DFT results

## wurtzite aluminum nitride, Zr–H defect pair (Zr_{Al}–H_{i}), charge +1, spin 1/2, about Cs symmetry, nucleus: Al with 4 N at 1.88 to 1.90 Å, 3.63 Å from the atom with the most spin
PBEsol on HSE06 geometries results
remark: this charge is never the stable one
Voronoi spin population of the atom: 0.005 electrons

## rutile titanium dioxide, F–F defect pair (F_{O}–F_{O}), charge 0, spin 1, about C2 symmetry, nucleus: Ti with 6 O at 2.00 to 2.03 Å, with the most spin, mean of 2 alike
r²SCAN on HSE06 geometries results
Voronoi spin population of the atom: 0.485 electrons

## baddeleyite-type hafnium oxide, substitutional Tc impurity at the Hf site, charge -1, spin 1, about C1 symmetry, nucleus: Hf with 7 O at 2.04 to 2.25 Å, 3.39 Å from the atom with the most spin
DD-PBE0 on HSE06 geometries results
Voronoi spin population of the atom: 0.001 electrons

## Si2N2O (disilicon dinitride oxide) (space group Cmc2_1), N–N defect pair (N_{O}–N_{O}), charge +1, spin 1/2, about Cs symmetry, nucleus: Si with 4 N at 1.69 to 1.84 Å, 2.7 Å from the atom with the most spin, mean of 2 alike
HSE06 results
Voronoi spin population of the atom: 0.008 electrons
l = 0 projected spin population in the atom's PAW sphere: -0.001 electrons
atomic p spin population ρ_p (PAW sphere): -0.002 electrons
atomic d spin population ρ_d (PAW sphere): 0.004 electrons

## zircon (ZrSiO4), Y–H defect pair (Y_{Zr}–H_{i}), charge -1, spin 1/2, about C1 symmetry, nucleus: Y with 8 O at 2.22 to 2.50 Å, part of the defect, 3.74 Å from the atom with the most spin
PBEsol on HSE06 geometries results
remark: this charge is never the stable one
Voronoi spin population of the atom: 0.001 electrons

## β-silicon nitride, substitutional Hg impurity at the Si site, charge 0, spin 1, about Cs symmetry, nucleus: Hg with 4 N at 2.04 to 2.16 Å, part of the defect, 2.16 Å from the atom with the most spin
HSE06 results
Voronoi spin population of the atom: 0.119 electrons
l = 0 projected spin population in the atom's PAW sphere: -0.015 electrons
atomic p spin population ρ_p (PAW sphere): 0.015 electrons
atomic d spin population ρ_d (PAW sphere): 0.115 electrons

## rutile SnO2 (space group P42/mnm), Hg on Sn's site, charge 0, spin 1, about D2h symmetry, nucleus: Sn with 6 O at 2.06 to 2.07 Å, 5.73 Å from the atom with the most spin, mean of 8 alike
DD-PBE0 on HSE06 geometries results
Voronoi spin population of the atom: 0.000 electrons

## baddeleyite (zirconia), N–Y defect pair (N_{O}–Y_{Zr}), charge +1, spin 1/2, on the O site with 3 Zr at a mean 2.09 Å, about C1 symmetry, nucleus: Y with 6 O at 2.17 to 2.32 Å and 1 N at 3.02 Å, part of the defect, 3.02 Å from the atom with the most spin
r²SCAN on HSE06 geometries results
Voronoi spin population of the atom: -0.001 electrons

## wurtzite zinc oxide, substitutional Bi impurity at the Zn site, charge +2, spin 1/2, about C3v symmetry, nucleus: Bi with 4 O at 2.10 to 2.11 Å, part of the defect, 2.1 Å from the atom with the most spin
PBEsol on HSE06 geometries results
remark: another electronic state than HSE06's; not a gapped ground state in this method
Voronoi spin population of the atom: 0.059 electrons

## zinc-blende Si0.5Ge0.5 (space group F-43m), substitutional Pt impurity at the Si site, an ordered alloy, charge +1, spin 1/2, about C3v symmetry, nucleus: Pt with 4 Ge at 2.42 to 2.43 Å, part of the defect and with the most spin
r²SCAN on HSE06 geometries results
remark: sensitive to the k-mesh
Voronoi spin population of the atom: 0.212 electrons

## zinc-blende GaAs (space group F-43m), interstitial Fe, charge +2, spin 2, about C3v symmetry, nucleus: As with 4 Ga at 2.51 to 2.52 Å and 1 Fe at 2.61 Å, 2.61 Å from the atom with the most spin
r²SCAN on HSE06 geometries results
Voronoi spin population of the atom: 0.068 electrons

## zinc-blende gallium phosphide, substitutional Li impurity at the Ga site, charge -1, spin 1/2, about C3v symmetry, nucleus: Ga with 4 P at 2.31 to 2.38 Å, 4.6 Å from the atom with the most spin, mean of 6 alike
HSE06 results
Voronoi spin population of the atom: -0.001 electrons